Formula	Case	Method	Remark	Result
aqueous equilibrium [Ti(H2O)7]⁴⁺ + F⁻ ⇌ [TiF(H2O)5]³⁺ + 2 H2O	-	ωB97M-V/C-PCM//B3LYP-D4 with no outer waters	the same calculation in ωB97M-V/SMD missed its lab check	log10 of the binding constant at 25 °C 45.8
[Y(H2O)8]³⁺(aq) + C3H2O4²⁻(aq) ⇌ [Y(C3H2O4)(H2O)5]⁺(aq) + 3 H2O	ligand, in any protonation state: malonate	ωB97M-V/SMD//B3LYP-D4 with 12 explicit outer waters plus a DLPNO-CCSD(T) correction found without them	the same calculation in ωB97M-V/SMD missed its lab check; the method's mean absolute error on like measurements is 2.3 log units	log10 of the binding constant at 25 °C 10.3
aqueous-phase ligand substitution [Pb(H2O)6]²⁺ + C3H2O4²⁻ → [Pb(C3H2O4)(H2O)3] + 3 H2O	ligand, in any protonation state: malonate	PBE0-D3(BJ)/SMD//B3LYP-D4 with 12 explicit outer waters	the same calculation in ωB97M-V/SMD missed its lab check; the method's mean absolute error on like measurements is 2.2 log units	log10 of the binding constant at 25 °C 7.6
[In(H2O)6]³⁺(aq) + C3H10N2(aq) ⇌ [In(C3H11N2)(OH)(H2O)4]³⁺(aq) + H2O	ligand, in any protonation state: 1,3-diaminopropane	DLPNO-CCSD(T)/CBS//B3LYP-D4 plus ωB97M-V/SMD solvation with no outer waters	the same calculation in ωB97M-V/SMD missed its lab check; the method's mean absolute error on like measurements is 9.5 log units	log10 of the binding constant at 25 °C 15.3
aqueous-phase ligand substitution [Sn(H2O)5]²⁺ + C3H2O4²⁻ → [Sn(C3H2O4)(H2O)2] + 3 H2O	ligand, in any protonation state: malonate	PBE0-D3(BJ)/SMD//B3LYP-D4 with no outer waters	the same calculation in ωB97M-V/SMD missed its lab check; the method's mean absolute error on like measurements is 8.8 log units	log10 of the binding constant at 25 °C 20.3
ligand substitution [Ni(H2O)6]²⁺ + NO3⁻ ⇄ [Ni(NO3)(H2O)5]⁺ + H2O in aqueous medium	ligand, in any protonation state: nitrate	LC-ωPBE-D3(BJ)/SMD//B3LYP-D4 with no outer waters	the same calculation in ωB97M-V/SMD missed its lab check; the method's mean absolute error on like measurements is 8.8 log units	log10 of the binding constant at 25 °C 2.6
[Ru(H2O)6]³⁺(aq) + C3H4N2(aq) ⇌ [Ru(C3H4N2)(H2O)5]³⁺(aq) + H2O	ligand, in any protonation state: imidazole	ωB97M-V/C-PCM//B3LYP-D4 with no outer waters	the same calculation in ωB97M-V/SMD missed its lab check	log10 of the binding constant at 25 °C 15.9
the aqueous equilibrium [Zn(H2O)6]²⁺ + SO4²⁻ ⇌ [Zn(SO4)(H2O)5] + H2O	ligand, in any protonation state: sulfate	PBE0-D3(BJ)/SMD//B3LYP-D4 with no outer waters	the same calculation in ωB97M-V/SMD missed its lab check; the method's mean absolute error on like measurements is 8.8 log units	log10 of the binding constant at 25 °C 10.2
ligand exchange reaction [Ga(H2O)6]³⁺ + C7H5O2⁻ → [Ga(C7H5O2)(H2O)5]²⁺ + H2O in water	ligand, in any protonation state: benzoate	ωB97M-V/SMD//B3LYP-D4 with no outer waters	this method missed its lab check; the method's mean absolute error on like measurements is 8.1 log units	log10 of the binding constant at 25 °C 13.5; standard Gibbs energy of reaction at 25 °C -77.2 kJ/mol
[TiCl4(H2O)2] + Cl⁻ = [TiCl5(H2O)]⁻ + H2O in water	-	ωB97M-V/SMD//B3LYP-D4 with no outer waters	this method missed its lab check; the method's mean absolute error on like measurements is 8.1 log units	log10 of the binding constant at 25 °C 5.7; standard Gibbs energy of reaction at 25 °C -32.3 kJ/mol
aqueous association reaction HfCl3(H2O)5⁺ + Cl⁻ = HfCl4(H2O)2⁰ + 3 H2O	-	PBE0-D3(BJ)/SMD//B3LYP-D4 with no outer waters	the same calculation in ωB97M-V/SMD missed its lab check; the method's mean absolute error on like measurements is 8.8 log units	log10 of the binding constant at 25 °C 14.7
formation of [Zn(C2H4NO2)(H2O)4]⁺ from [Zn(H2O)6]²⁺ and C2H4NO2⁻ with release of 2 H2O in aqueous solution	ligand, in any protonation state: glycinate	LC-ωPBE-D3(BJ)/SMD//B3LYP-D4 with no outer waters	the same calculation in ωB97M-V/SMD missed its lab check; the method's mean absolute error on like measurements is 8.8 log units	log10 of the binding constant at 25 °C 14.0
[SnCl3(H2O)3]⁺ + Cl⁻ ⇌ [SnCl4(H2O)2] + H2O in water	-	DLPNO-CCSD(T)/CBS//B3LYP-D4 plus ωB97M-V/SMD solvation with no outer waters	the same calculation in ωB97M-V/SMD missed its lab check; the method's mean absolute error on like measurements is 9.5 log units	log10 of the binding constant at 25 °C 14.5
ligand exchange reaction [Al(H2O)6]³⁺ + CH3O3S⁻ → [Al(CH3O3S)(H2O)5]²⁺ + H2O in water	ligand, in any protonation state: methanesulfonate	ωB97M-V/C-PCM//B3LYP-D4 with no outer waters	the same calculation in ωB97M-V/SMD missed its lab check	log10 of the binding constant at 25 °C 10.9
formation of [Au(C3H4N2)(OH)] from [Au(H2O)2]⁺ and C3H3N2⁻ in aqueous solution with loss of H2O	ligand, in any protonation state: imidazole	r2SCAN-D4/SMD//B3LYP-D4 with no outer waters	the same calculation in ωB97M-V/SMD missed its lab check; the method's mean absolute error on like measurements is 8.8 log units	log10 of the binding constant at 25 °C 30.9
formation of [Pb(C6H4N3)(H2O)4]⁺ from [Pb(H2O)6]²⁺ and C6H4N3⁻ with release of 2 H2O in aqueous solution	ligand, in any protonation state: benzotriazole	PBE0-D3(BJ)/SMD//B3LYP-D4 with 12 explicit outer waters	the same calculation in ωB97M-V/SMD missed its lab check; the method's mean absolute error on like measurements is 2.2 log units; a structure keeps a stray imaginary mode	log10 of the binding constant at 25 °C 3.6
[Cr(H2O)6]³⁺(aq) + C3H4N2(aq) ⇌ [Cr(C3H4N2)(H2O)5]³⁺(aq) + H2O	ligand, in any protonation state: pyrazole	PBE0-D3(BJ)/SMD//B3LYP-D4 with 12 explicit outer waters	the same calculation in ωB97M-V/SMD missed its lab check; the method's mean absolute error on like measurements is 2.2 log units	log10 of the binding constant at 25 °C 3.8
[NiCl(H2O)5]⁺ + Cl⁻ ⇌ [NiCl2(H2O)4] + H2O in water	-	ωB97M-V/C-PCM//B3LYP-D4 with no outer waters	the same calculation in ωB97M-V/SMD missed its lab check	log10 of the binding constant at 25 °C 4.0
the aqueous equilibrium [Zn(H2O)6]²⁺ + C2H8N2 ⇌ [Zn(C2H8N2)(H2O)4]²⁺ + 2 H2O	ligand, in any protonation state: ethylenediamine	PBE0-D3(BJ)/SMD//B3LYP-D4 with 12 explicit outer waters	the same calculation in ωB97M-V/SMD missed its lab check; the method's mean absolute error on like measurements is 2.2 log units; a structure keeps a stray imaginary mode	log10 of the binding constant at 25 °C 11.4
ligand substitution [Zn(H2O)6]²⁺ + H3SiO4⁻ ⇄ [Zn(H3SiO4)(H2O)5]⁺ + H2O in aqueous medium	ligand, in any protonation state: silicate	ωB97M-V/SMD//B3LYP-D4 with 12 explicit outer waters	this method missed its lab check; the method's mean absolute error on like measurements is 1.8 log units	log10 of the binding constant at 25 °C 3.3; standard Gibbs energy of reaction at 25 °C -19.0 kJ/mol
aqueous complex formation ([Zn(C2H8N2)(H2O)4]^2+ + C2H8N2 = [Zn(C2H8N2)2(H2O)2]^2+ + 2 H2O)	ligand, in any protonation state: ethylenediamine	ωB97M-V/SMD//B3LYP-D4 with no outer waters	this method missed its lab check; the method's mean absolute error on like measurements is 8.1 log units	log10 of the binding constant at 25 °C 9.8; standard Gibbs energy of reaction at 25 °C -56.1 kJ/mol
the aqueous equilibrium [Cu(H2O)4]⁺ + CN⁻ ⇌ [Cu(CN)(H2O)3] + H2O	ligand, in any protonation state: cyanide	ωB97M-V/SMD//B3LYP-D4 with 12 explicit outer waters	this method missed its lab check; the method's mean absolute error on like measurements is 1.8 log units	log10 of the binding constant at 25 °C 13.2; standard Gibbs energy of reaction at 25 °C -75.5 kJ/mol
complex formation equilibrium [Co(H2O)6]³⁺ + C2H7NO ⇄ [Co(C2H7NO)(H2O)4]³⁺ + 2 H2O in aqueous medium	ligand, in any protonation state: ethanolamine	LC-ωPBE-D3(BJ)/SMD//B3LYP-D4 with no outer waters	the same calculation in ωB97M-V/SMD missed its lab check; the method's mean absolute error on like measurements is 8.8 log units	log10 of the binding constant at 25 °C 18.5
aqueous ligand exchange [MoCl(H2O)5]²⁺ + Cl⁻ → [MoCl2(H2O)4]⁺ + H2O	-	LC-ωPBE-D3(BJ)/SMD//B3LYP-D4 with no outer waters	the same calculation in ωB97M-V/SMD missed its lab check; the method's mean absolute error on like measurements is 8.8 log units	log10 of the binding constant at 25 °C 11.6
formation of [Zn(C3H4N2)(H2O)5]²⁺ from [Zn(H2O)6]²⁺ and C3H4N2 in aqueous solution with release of H2O	ligand, in any protonation state: imidazole	ωB97M-V/SMD//B3LYP-D4 with 12 explicit outer waters	this method missed its lab check; the method's mean absolute error on like measurements is 1.8 log units	log10 of the binding constant at 25 °C 4.3; standard Gibbs energy of reaction at 25 °C -24.8 kJ/mol
[BiF3(H2O)2] + F⁻ = [BiF4(H2O)]⁻ + H2O in water	-	LC-ωPBE-D3(BJ)/SMD//B3LYP-D4 with no outer waters	the same calculation in ωB97M-V/SMD missed its lab check; the method's mean absolute error on like measurements is 8.8 log units	log10 of the binding constant at 25 °C 11.7
formation of [TiCl(H2O)5]²⁺ from [Ti(H2O)6]³⁺ and Cl⁻ in aqueous solution with release of H2O	-	PBE0-D3(BJ)/SMD//B3LYP-D4 with 12 explicit outer waters	the same calculation in ωB97M-V/SMD missed its lab check; the method's mean absolute error on like measurements is 2.2 log units	log10 of the binding constant at 25 °C -3.2
aqueous-phase ligand substitution [Cu(H2O)6]²⁺ + S2O3²⁻ → [Cu(S2O3)(H2O)3] + 3 H2O	ligand, in any protonation state: thiosulfate	ωB97M-V/SMD//B3LYP-D4 with no outer waters	this method missed its lab check; the method's mean absolute error on like measurements is 8.1 log units	log10 of the binding constant at 25 °C 17.5; standard Gibbs energy of reaction at 25 °C -100.0 kJ/mol
the aqueous equilibrium [In(H3SiO4)(H2O)5]²⁺ + H3SiO4⁻ ⇌ [In(H3SiO4)2(H2O)4]⁺ + H2O	ligand, in any protonation state: silicate	LC-ωPBE-D3(BJ)/SMD//B3LYP-D4 with no outer waters	the same calculation in ωB97M-V/SMD missed its lab check; the method's mean absolute error on like measurements is 8.8 log units	log10 of the binding constant at 25 °C 14.9
aqueous-phase equilibrium with reactants [Cu(H2O)4]⁺ + C2H8N2 and products [Cu(C2H8N2)(H2O)]⁺ + 3 H2O	ligand, in any protonation state: ethylenediamine	LC-ωPBE-D3(BJ)/SMD//B3LYP-D4 with no outer waters	the same calculation in ωB97M-V/SMD missed its lab check; the method's mean absolute error on like measurements is 8.8 log units	log10 of the binding constant at 25 °C 14.7
complexation equilibrium [Pb(HO2)(H2O)5]⁺ + HO2⁻ ⇄ [Pb(HO2)(H2O2)(OH)(H2O)] + 3 H2O in water	ligand, in any protonation state: peroxide	r2SCAN-D4/SMD//B3LYP-D4 with 12 explicit outer waters	the same calculation in ωB97M-V/SMD missed its lab check; the method's mean absolute error on like measurements is 1.9 log units	log10 of the binding constant at 25 °C 1.3
[Al(H2O)6]³⁺(aq) + C4H5NO4²⁻(aq) ⇌ [Al(C4H5NO4)(H2O)3]⁺(aq) + 3 H2O	ligand, in any protonation state: L-aspartate	PBE0-D3(BJ)/SMD//B3LYP-D4 with 12 explicit outer waters	the same calculation in ωB97M-V/SMD missed its lab check; the method's mean absolute error on like measurements is 2.2 log units	log10 of the binding constant at 25 °C 14.5